single H adatom on one-layer WS₂; r2SCAN+rVV10; shortest distance to an S atom at the transition state of the lowest-barrier hop: 1.83 Å; elevation above the unadsorbed surface's outermost atom at the activated state of the easiest hop: 0.98 Å; net atomic charge from Bader analysis at the saddle of the easiest hop: 0.05 e; absolute Hirshfeld spin moment of the adatom at the saddle point of the easiest hop: 0.26 μ_B